Computed values

formula, symmetry, system, functional, remark, result
orthorhombic S₂SbZr, Pmm2, -, DFT-PBE, -, energy of formation -0.75 eV/atom
hexagonal BiNi₂Sn, P6̄m2, at 16 GPa, DFT (LDA), -, density of states within about 0.4 eV of the Fermi level 0.473 states/eV per atom
monoclinic BaBi₂CaSb₂, Cm, -, PET-OMAD-S (machine-learned potential), -, volume 33.5 Å³/atom
tetragonal Cl₃Cs₂I₃Pb₂, P4̄m2, -, DFT-r2SCAN, doubtful: it includes the strain energy of another functional's geometry, energy of formation -1.49 eV/atom
AlC₂Hf₃ MAX phase, -, -, DFT-PBEsol, -, bulk modulus 164 GPa
trigonal Al₂Ga₃InP₆, P3m1, -, DFT-r2SCAN, -, hole mass (harmonic mean over directions) 0.360 m_e
Zn3SeTe2, P3m1, +2% biaxial strain in the (0001) plane, DFT-PBEsol, -, mean electron mass 0.09 m_e
Si8CGe7, Amm2, +2% uniaxial strain along [100], DFT-PBEsol, -, volume 19.9 Å³/atom
hexagonal Co₉IrRh₂, P6̄2m, -, MACE-MPA-0 (machine-learned potential), -, volume 12.0 Å³/atom
tetragonal Br₂F₂PbSn, P4mm, -, GLLB-SC, -, mean electron mass 0.46 m_e
hexagonal N₂NbTa, P6̄m2, -, PET-OMat-S (machine-learned potential), without LO-TO splitting, top optical phonon 514 cm-1
cubic H₆Mg₂Os, Fm3̄m, -1.5% biaxial strain in the (111) plane, DFT-PBEsol, -, computed band gap 3.24 eV